Cs₄MnNi₃F₁₂ (R3̄m) was studied in PBE+U, where its mean atomic volume equals 16.9 Å3/atom.

Within PBE0@PBE, Be₃ZnO₄ (I4̄2m) (+1% equibiaxial strain in (001)) is found to have a computed Eg of 7.03 eV.